Relaxed structures from a DFT study of O on As's site next to Si on As's site in GaAs (F-43m)

They can include metastable forms, forms that only their symmetry keeps from distorting, and reference structures, such as a clean host or a free molecule. Many lattices were held, and may come from another functional. Learned potentials proposed many of the starting structures, and made any amorphous part.

A supercell with the defect (106 As, 108 Ga, 1 O and 1 Si atoms, charge -1, net moment 1 μB), relaxed in HSE06:
216
Lattice="0 0 -17.0037 17.0042 0 0 0 -17.0043 0" pbc="T T T"
Ga 2.815 -14.196 -17.001
Ga 14.158 -14.161 -16.991
As 1.414 -4.166 -15.694
As 4.158 -1.415 -15.692
As 1.386 -15.575 -15.577
As 7.081 -15.59 -15.592
As 12.74 -15.579 -15.578
As 4.244 -12.768 -15.598
As 9.909 -12.748 -15.59
As 15.579 -12.74 -15.581
As 1.418 -9.916 -15.591
As 7.077 -9.917 -15.596
As 12.753 -9.903 -15.594
As 4.241 -7.074 -15.601
As 9.923 -7.074 -15.599
As 15.606 -7.079 -15.591
As 7.076 -4.243 -15.602
As 12.767 -4.229 -15.597
As 9.92 -1.416 -15.59
As 15.553 -1.39 -15.568
Ga 2.816 -17 -14.195
Ga 14.16 -16.985 -14.15
Ga 5.664 -14.174 -14.175
Ga 11.326 -14.165 -14.167
Ga 16.99 -14.155 -14.155
Ga 2.83 -11.341 -14.181
Ga 8.495 -11.331 -14.172
Ga 14.166 -11.321 -14.168
Ga 5.659 -8.493 -14.181
Ga 11.335 -8.492 -14.173
Ga 17.002 -8.494 -14.175
Ga 8.5 -5.66 -14.18
Ga 14.174 -5.663 -14.189
Ga 2.825 -5.595 -14.24
Ga 5.607 -2.826 -14.237
Ga 11.344 -2.837 -14.177
Ga 17.001 -2.814 -14.208
Ga 8.497 -0.005 -14.176
As 4.244 -15.597 -12.768
As 9.909 -15.589 -12.75
As 7.08 -12.754 -12.755
As 12.75 -12.748 -12.751
As 4.247 -9.92 -12.765
As 9.918 -9.916 -12.756
As 7.085 -7.083 -12.764
As 12.757 -7.076 -12.757
As 1.426 -7.048 -12.794
As 4.244 -4.239 -12.771
As 9.918 -4.247 -12.758
As 15.598 -4.243 -12.774
As 1.412 -1.414 -12.765
As 7.05 -1.423 -12.791
As 15.579 -15.572 -12.735
As 1.415 -12.74 -12.744
As 15.591 -9.911 -12.746
As 12.741 -1.412 -12.743
Ga 2.829 -8.487 -11.361
Ga 0.002 -5.66 -11.352
Ga 5.666 -5.662 -11.353
Ga 8.49 -2.83 -11.358
Ga 2.83 -14.177 -11.344
Ga 8.495 -14.171 -11.332
Ga 14.166 -14.161 -11.32
Ga 0 -11.326 -11.323
Ga 5.662 -11.336 -11.339
Ga 11.335 -11.332 -11.334
Ga 8.502 -8.499 -11.34
Ga 14.172 -8.492 -11.333
Ga 11.34 -5.662 -11.338
Ga 2.828 -2.827 -11.346
Ga 14.18 -2.832 -11.348
Ga 0 0.001 -11.338
Ga 5.662 -0.003 -11.347
Ga 11.327 -0.001 -11.325
As 1.418 -15.589 -9.918
As 7.077 -15.594 -9.917
As 12.749 -15.588 -9.907
As 4.248 -12.762 -9.921
As 9.918 -12.755 -9.917
As 15.59 -12.747 -9.906
As 1.425 -9.91 -9.912
As 7.086 -9.922 -9.923
As 12.756 -9.917 -9.917
As 4.254 -7.088 -9.935
As 9.923 -7.085 -9.923
As 15.596 -7.075 -9.919
As 1.418 -4.25 -9.924
As 7.089 -4.252 -9.934
As 12.765 -4.247 -9.921
As 4.251 -1.418 -9.923
As 9.91 -1.423 -9.912
As 15.59 -1.417 -9.919
Ga 0.003 -14.174 -8.494
Ga 5.659 -14.178 -8.495
Ga 11.334 -14.171 -8.491
Ga 2.83 -11.358 -8.489
Ga 8.502 -11.338 -8.5
Ga 14.173 -11.332 -8.492
Ga 0.006 -8.492 -8.493
Ga 5.668 -8.508 -8.508
Ga 11.343 -8.498 -8.499
Ga 2.836 -5.676 -8.515
Ga 8.509 -5.666 -8.509
Ga 14.181 -5.658 -8.492
Ga 0.007 -2.833 -8.498
Ga 5.676 -2.837 -8.515
Ga 11.36 -2.829 -8.49
Ga 2.829 -0.011 -8.5
Ga 8.495 -0.004 -8.493
Ga 14.174 -0.004 -8.494
As 4.243 -15.602 -7.074
As 9.918 -15.594 -7.076
As 15.592 -15.59 -7.082
As 7.084 -12.76 -7.084
As 12.755 -12.753 -7.078
As 4.253 -9.934 -7.088
As 9.924 -9.922 -7.085
As 15.596 -9.919 -7.079
As 1.423 -7.072 -7.075
As 7.097 -7.095 -7.095
As 12.764 -7.083 -7.083
As 4.271 -4.269 -7.112
As 9.932 -4.252 -7.091
As 15.601 -4.243 -7.069
As 1.422 -1.422 -7.077
As 7.076 -1.424 -7.075
As 12.791 -1.425 -7.051
As 1.426 -12.792 -7.048
Ga 8.497 -14.177 -5.658
Ga 14.174 -14.176 -5.661
Ga 5.664 -11.354 -5.662
Ga 0.004 -11.347 -5.661
Ga 11.342 -11.335 -5.658
Ga 2.836 -8.513 -5.674
Ga 8.512 -8.507 -5.664
Ga 14.187 -8.493 -5.658
Ga 5.679 -5.68 -5.679
Ga 11.357 -5.656 -5.662
Ga 2.856 -2.868 -5.692
Ga 8.517 -2.835 -5.673
Ga 5.654 -0.01 -5.652
Ga 11.349 -0.004 -5.662
Ga 16.994 -0.009 -5.653
Ga 2.824 -14.243 -5.601
Ga 0.011 -5.653 -5.639
Ga 14.234 -2.825 -5.593
As 7.089 -9.933 -4.252
As 4.267 -7.106 -4.267
As 9.938 -7.088 -4.252
As 7.11 -4.269 -4.268
As 1.417 -15.702 -4.153
As 7.075 -15.601 -4.242
As 12.77 -15.6 -4.242
As 4.239 -12.775 -4.24
As 9.922 -12.761 -4.247
As 15.599 -12.769 -4.242
As 1.418 -9.922 -4.25
As 12.766 -9.917 -4.246
As 15.588 -7.069 -4.243
As 12.775 -4.254 -4.24
As 1.448 -4.225 -4.242
As 4.247 -1.459 -4.25
As 9.928 -1.421 -4.248
As 15.707 -1.43 -4.154
Ga 2.841 -5.69 -2.864
Ga 5.69 -2.862 -2.857
Ga 5.604 -14.239 -2.825
Ga 11.346 -14.178 -2.831
Ga 16.999 -14.203 -2.814
Ga 8.493 -11.357 -2.828
Ga 2.827 -11.344 -2.829
Ga 14.182 -11.338 -2.829
Ga 0.01 -8.485 -2.834
Ga 5.674 -8.513 -2.837
Ga 11.371 -8.479 -2.82
Ga 8.521 -5.673 -2.834
Ga 14.305 -5.538 -2.79
Ga 11.363 -2.828 -2.829
Ga 8.506 -0.01 -2.832
Ga 14.196 -0.018 -2.823
Ga 2.72 -0.295 -2.716
Ga 0.251 -2.759 -2.637
O 1.795 -1.765 -1.758
As 4.243 -4.25 -1.458
As 4.153 -15.697 -1.419
As 9.917 -15.587 -1.417
As 15.572 -15.585 -1.391
As 1.411 -12.763 -1.414
As 7.049 -12.791 -1.426
As 12.745 -12.741 -1.414
As 4.253 -9.926 -1.42
As 9.914 -9.908 -1.426
As 15.591 -9.909 -1.419
As 1.422 -7.075 -1.412
As 7.078 -7.075 -1.425
As 12.808 -7.031 -1.444
As 9.934 -4.25 -1.42
Si 15.701 -4.142 -1.401
As 7.08 -1.425 -1.424
As 12.765 -1.414 -1.399
Ga 2.718 -2.725 -0.271
Ga 8.496 -14.173 -0.005
Ga 5.664 -11.348 -0.005
Ga 11.328 -11.322 0
Ga 17.002 -11.333 -0.002
Ga 2.83 -8.5 -0.018
Ga 8.498 -8.493 -0.005
Ga 14.174 -8.476 -0.006
Ga 5.652 -5.654 -0.01
Ga 11.367 -5.663 -0.004
Ga 16.962 -5.622 -0.043
Ga 14.235 -2.857 -0.033
Ga 8.509 -2.834 -0.011
Ga 0.005 -0.031 -0.003
Ga 5.659 -0.002 -0.003
Ga 11.341 -0.001 -0.007
